Simulation summary

crystal	symmetry	case	functional	remark	result
Pd4In3Sn3	P3m1	-	PET-OMat-S (machine-learned potential)	-	ΔH_f -0.41 eV per atom
Mn3Pd4In	I4/mmm	-	PBEsol+DMFT	not the ground state	maximum PM-phase persistent d-shell moment 3.951 μB; maximum instantaneous local moment of a d shell 4.035 μB
Al3SbO7	R3m	on the lattice of Al3PO7	PBEsol	-	hole eff. mass (directional harmonic avg.) 1.971 m_e
Ir3Pd3ScY5	No. 44	-	PBEsol	-	cell volume per atom 19.4 Å³/atom